AgC$_3$N$_2$H$_6$S (P$\bar{1}$), electron carriers by r2SCAN+SOC => Seebeck coefficient (1e+18 cm⁻³ doping, 600 K) -619 μV/K, Seebeck coefficient (1e+19 cm⁻³ doping, 600 K) -421 μV/K, Seebeck coefficient (1e+20 cm⁻³ doping, 600 K) -228 μV/K, Seebeck coefficient (1e+21 cm⁻³ doping, 600 K) -70 μV/K
Mg(BH4)2 (P42nm), electrons by r2SCAN+SOC => Seebeck coefficient (1e+18 cm⁻³ doping, 600 K) -521 μV/K, Seebeck coefficient (1e+19 cm⁻³ doping, 600 K) -325 μV/K, Seebeck coefficient (1e+20 cm⁻³ doping, 600 K) -146 μV/K
Li2PO2N (Cmc21), electrons by HSE06+SOC => Seebeck coefficient (1e+18 cm⁻³ doping, 600 K) -516 μV/K, Seebeck coefficient (1e+19 cm⁻³ doping, 600 K) -320 μV/K, Seebeck coefficient (1e+20 cm⁻³ doping, 600 K) -142 μV/K, Seebeck coefficient (1e+21 cm⁻³ doping, 600 K) -70 μV/K
SrBr$_2$·H$_2$O (Pnma), electron carriers by r2SCAN+SOC => Seebeck coefficient (1e+18 cm⁻³ doping, 600 K) -440 μV/K, Seebeck coefficient (1e+19 cm⁻³ doping, 600 K) -247 μV/K, Seebeck coefficient (1e+20 cm⁻³ doping, 600 K) -92 μV/K
LiTbO$_2$ (Pnma), electron carriers by hybrid DFT (HSE06) => Seebeck coefficient (1e+18 cm⁻³ doping, 600 K) -645 μV/K, Seebeck coefficient (1e+19 cm⁻³ doping, 600 K) -447 μV/K, Seebeck coefficient (1e+20 cm⁻³ doping, 600 K) -256 μV/K, Seebeck coefficient (1e+21 cm⁻³ doping, 600 K) -100 μV/K
LaTiO2N (I212121), electrons by HSE06+SOC => Seebeck coefficient (1e+18 cm⁻³ doping, 600 K) -633 μV/K, Seebeck coefficient (1e+19 cm⁻³ doping, 600 K) -436 μV/K, Seebeck coefficient (1e+20 cm⁻³ doping, 600 K) -250 μV/K, Seebeck coefficient (1e+21 cm⁻³ doping, 600 K) -117 μV/K
ZnGe(PO$_4$)$_2$ (C2/m), electron carriers by r2SCAN+SOC => Seebeck coefficient (1e+18 cm⁻³ doping, 600 K) -480 μV/K, Seebeck coefficient (1e+19 cm⁻³ doping, 600 K) -285 μV/K, Seebeck coefficient (1e+20 cm⁻³ doping, 600 K) -115 μV/K
Ba2WO3F4 (Cc), electrons by r2SCAN+SOC => Seebeck coefficient (1e+18 cm⁻³ doping, 600 K) -752 μV/K, Seebeck coefficient (1e+19 cm⁻³ doping, 600 K) -553 μV/K, Seebeck coefficient (1e+20 cm⁻³ doping, 600 K) -354 μV/K, Seebeck coefficient (1e+21 cm⁻³ doping, 600 K) -147 μV/K